r²SCAN gives Ti4Al2CO (P-3m1) an elastic constant C11 of 299 GPa, an elastic constant C12 of 64.7 GPa, an elastic constant C13 of 96.4 GPa, an elastic constant C33 of 281 GPa, an elastic constant C44 of 117 GPa and an elastic constant C14 of 10.5 GPa. r2SCAN+rVV10 shifted to the HSE06 gap predicts that InPS4 (C2/m) has a refractive index n (λ → ∞) of 2.44, an electronic part of the relative permittivity (ε_el) of 5.96, a real refractive index (589 nm) of 2.60, a long-wavelength refractive-index anisotropy of 0.205, a birefringence (λ = 589 nm) of 0.259 and a lowest photon energy with direct absorption coefficient α_dir ≥ 1 μm⁻¹ of 2.74 eV. As measured, InPS4 (I-4) has a refractive index of 2.475 (at 546 nm, along c). r²SCAN gives Sr2Zn4In3Ge (P-4m2) an imaginary part of the interband dielectric function at 3 eV of 17 and an imaginary part of the interband dielectric function at 5 eV of 4.5. r²SCAN gives Cu3ZnGe (P-1) a maximum ρλ over the transport axes of 17.8 ×10⁻¹⁶ Ω m².